DFT results

DFT-LDA predicts that Al2Co3Mn in P-3m1, trigonal has a N(E) within ~0.4 eV of EF of 0.673 states/eV per atom, a spin polarization near the Fermi level of 51.37 % and a largest local magnetic moment (spin contribution) of 2.634 μB. DFT-LDA predicts that Cu6La2P3 in P-62m, hexagonal has a N(E) within ~0.4 eV of EF of 0.390 states/eV per atom. BLYP gives a Mo6Ta5Zr(001) slab in Immm, orthorhombic (6.8 Å film) a N(E) within ~0.2 eV of EF of 1.132 states/eV per atom. r2SCAN meta-GGA gives a Ca3STe2(11-20) slab in P-3m1, trigonal (8.6 Å film) an E_vac − E_CBM of 2.44 eV. r2SCAN meta-GGA predicts that a B substitutional on C (BC) in Tl3CO3F in P6_3/m, hexagonal (1 in 4) has a unit cell dimension a of 7.462 Å, a c-axis length of 5.986 Å, a doped-site bond distance d_avg, averaged over the 3 nearest neighbours of 1.374 Å and a relative variation of the volume per atom of -1.833 %. HSE06 hybrid DFT predicts that a neutral C-site vacancy (VC) in NbZr3C2N2 in P-6m2, hexagonal (32-atom cell) has a N(E) within ~0.4 eV of EF of 0.236 states/eV per atom. r2SCAN meta-GGA predicts that a Zn substitutional on Al (ZnAl) in AlCe3C in Pm-3m, cubic (1 in 8) has a N(E) within ~0.4 eV of EF of 1.392 states/eV per atom, a spin polarization near the Fermi level of 51.05 % and a largest local magnetic moment (spin contribution) of 0.689 μB. DFT (PBEsol) predicts that AlGa2Ag3Se6 in I-4, tetragonal has a bulk modulus B0 of 61 GPa. DFT (PBEsol) predicts that ScSiGeTaO8 in I-4m2, tetragonal has a bulk modulus B0 of 220 GPa. DFT (PBEsol) gives Zn3Sb2O6 in P2_1/c, monoclinic a ΘD (elastic) of 243.1 K. SOGGA predicts that a nanosheet of SnZrS2Te2 in Pm, monoclinic (3 layers) has a calculated energy band gap of 0.00 eV. HSE06 hybrid DFT predicts that neutral Pd on the Ge site (PdGe) in Sn3PdLa3Ge2 in P31m, trigonal (27-atom cell) has a N(E) within ~0.4 eV of EF of 0.419 states/eV per atom. DFT (PBEsol) predicts that a neutral Al vacancy (next to 10 Al and 4 Cr) in CrAl2 in Cmcm (48-atom cell) has a N(E) within ~0.4 eV of EF of 0.530 states/eV per atom, a spin polarization near the Fermi level of 1.08 %, a cell spin magnetic moment of 0.279 μB and a largest local magnetic moment (spin contribution) of 2.047 μB. DFT (PBEsol) gives a PbAg2Br4(110) slab in C2/m, monoclinic (4.2 Å film) an E_vac − E_CBM of 4.70 eV. DFT-LDA predicts that an AlWNbTi(110) slab in F-43m, cubic (6.7 Å film) (remark: doubtful: it includes the strain energy of another functional's geometry) has a specific surface energy of 2.58 J m-2. HSE06 hybrid DFT predicts that a neutral F-site vacancy (VF) in KGeF2Cl in P2_1/m, monoclinic (40-atom cell, from the pure elements) (remark: doubtful: it includes the strain energy of another functional's geometry) has a defect formation energy of 4.87 eV.